Computed values

1. an O vacancy with added S near the interface of orthorhombic Hf0.5Zr0.5O2(100) on amorphous SiO2, 0.3 Å into the orthorhombic Hf0.5Zr0.5O2 from interface 1: HISS (remark: one site in one model; the passivant doesn't stay bonded at the defect; includes a wider rearrangement of the stack; its depth differs with its charge; the same calculation in HSE06 missed its lab check) Fermi energy, from the orthorhombic Hf₀.₅Zr₀.₅O₂ VBM, at which charge states +6 and +5 are equally stable 1.44 eV
2. H interstitial (H_i) near the interface, o-Hf₀.₅Zr₀.₅O₂(100) on a-Al₂O₃, 6.5 Å into the orthorhombic Hf0.5Zr0.5O2 from interface 1, bonded to 1 O at charge +1, bonded to 1 Hf + 1 Zr at charge -1: HSE06 (remark: one site in one model; its depth differs with its charge; this method missed its lab check) Fermi energy, from the orthorhombic Hf₀.₅Zr₀.₅O₂ VBM, at which charge states +1 and -1 are equally stable 4.03 eV, (+1/-1) charge transition level relative to the o-Hf₀.₅Zr₀.₅O₂ CBM, measured downward 1.54 eV, ε(+1/-1) − E_VBM, a-Al₂O₃ 3.83 eV, CTL (+1/-1) depth below the a-Al₂O₃ CBM 1.61 eV